{"formula": "MoO₃ (molybdenum trioxide)", "sg": "No. 20", "xc": "r2SCAN+D4", "density-of-states mass of the electrons [mₑ]": 1.14, "electrons' least distance to the next band, among the states near their edge [eV]": 2.32, "electron mass in the lightest direction [mₑ]": 0.20, "electrons' distance to the next band at their edge [eV]": 2.41, "density-of-states mass of the holes [mₑ]": 8.90, "holes' least distance to the next band, among the states near their edge [eV]": 0.24}
{"formula": "RhPdH₂", "sg": "No. 166", "xc": "DFT (r2SCAN)", "formation energy [eV per atom]": 0.00}